First-principles data

DFT-r2SCAN gives AuGaTe₃(010) (P1̄) (slab thickness = 12.8 Å) an electron affinity of 4.57 eV.
LAK predicts that SrCaGe(100) (P4/nmm) (slab thickness = 17.1 Å) has an electron affinity of 2.58 eV.